Computed values

Task: estimate the harmonic transition-state theory on optB88-vdW//rev-vdW-DF2 result for the SiH4 + Cl → SiH3 + HCl reaction with all species adsorbed on W(110) (remark: the same calculation in rev-vdW-DF2 missed its lab check on barriers; only an estimate, as no saddle converged).
Answer: log10 of the forward rate constant in s⁻¹ (200 °C, per site at unit coverages) -8.0, log10 of the forward rate constant in s⁻¹ (300 °C, per site at unit coverages) -4.1, log10 of the forward rate constant in s⁻¹ (400 °C, per site at unit coverages) -1.3 and log10 of the backward rate constant in s⁻¹ (300 °C, per site at unit coverages) 11.6

Q: What does harmonic transition-state theory on r2SCAN+rVV10//rev-vdW-DF2 give for CH2CHCO(ads) → CHCHCO(ads) + H(ads) on the Ru(0001) surface (remark: the same calculation in rev-vdW-DF2 missed its lab check on barriers)?
A: The log10 of the forward rate constant in s⁻¹ (200 °C) is 12.0, the log10 of the forward rate constant in s⁻¹ (300 °C) is 12.2, the log10 of the forward rate constant in s⁻¹ (400 °C) is 12.3 and the log10 of the backward rate constant in s⁻¹ (300 °C, per site at unit coverages) is 7.8.

Task: estimate the harmonic transition-state theory on rev-vdW-DF2 result for the reaction HCN* → CH* + N* on Si/Ti-terminated C54-TiSi2(131) (axes a < b < c) (remark: this method missed its lab check on barriers; the surface itself rearranges).
Answer: log10 of the forward rate constant in s⁻¹ (200 °C) 6.5, log10 of the forward rate constant in s⁻¹ (300 °C) 7.6 and log10 of the forward rate constant in s⁻¹ (400 °C) 8.5

Q: What does harmonic transition-state theory on RPBE//rev-vdW-DF2 give for breakdown of RhCl(PF3)* into RhCl* and PF3* on an Rh(111) surface carrying a preadsorbed I layer of 4.0 atoms per nm² (1.01 nm² surface supercell) (remark: the barrier may be too high, as the path starts above the reactants' lowest state)?
A: The log10 of the forward rate constant in s⁻¹ (200 °C) is -3.7, the log10 of the forward rate constant in s⁻¹ (300 °C) is -1.0, the log10 of the forward rate constant in s⁻¹ (400 °C) is 1.0 and the log10 of the backward rate constant in s⁻¹ (300 °C, per site at unit coverages) is -0.1.